DFT results

Ge4SeS3 (P-1, triclinic), interstitial C atom (C_i), ordered phase of the alloy by r2SCAN+rVV10 (remark: the spin is unsure; a lower state may be missing) -> local moment on the C atom (charge -1, in its PAW sphere) 0.09 μB